* adsorbate-free Mo(110), band of the antisymmetric deformation of CH3 bonded to Al and Mo (the higher in wavenumber of 2 such; one mode per cell) at the reacting site after the step AlHMe2 → AlMe2* + H*, cell covering 1.1 square nanometres: r2SCAN+rVV10 (remark: not checked against measurements; the product may have lower forms) infrared intensity I$_{⊥}$ (per cell, field perpendicular to the surface plane) 2.1 km/mol
* OH-terminated α-cristobalite SiO$_{2}$(101) with 4.9 single Si-OH groups per nm², band of the bend of OH bonded to Si (mixed with the Si-O stretch of OH bonded to Si; motion of the slab's own bonds; the higher in wavenumber of 2 such; 4 modes per cell) at the reacting site before the step O-SiMe3* + BCl3 → O-BCl2* + SiMe3Cl (earlier: SiMe3(NMe2) binds at O-H and loses NMe2 as HNMe2), cell covering 1.6 square nanometres: PBEsol (remark: not checked against measurements; rough, from few k-points) IR band intensity per simulation cell (sum over both field directions parallel to the surface) 340 km/mol
* adsorbate-free W(110), band of the rock of CH3 bonded to C (mixed with the twist of CH2 bonded to C and S; the higher in wavenumber of 2 such; one mode per cell) at the reacting site after the step EtSH → SEt* + H* (EtSH dissociates at a bond to H), cell covering 1.1 square nanometres: rev-vdW-DF2 (remark: not checked against measurements; the product may have lower forms) infrared intensity I$_{⊥}$ (per cell, field perpendicular to the surface plane) 0.6 km/mol
* silicon (001) (clean, 2x1 reconstruction), band of the wag of SiH2 bonded to Ge and Si (mixed with the twist of SiH2 bonded to Ge and Si; one mode per cell) at the reacting site after the step Si2H6(g) → Si2H5* + H* (at the two atoms of one dimer (bare Si and bare Ge)), cell covering 2.4 square nanometres: r2SCAN+rVV10 (remark: not checked against measurements; the product may have lower forms) infrared intensity I$_{⊥}$ (per cell, field perpendicular to the surface plane) 2.1 km/mol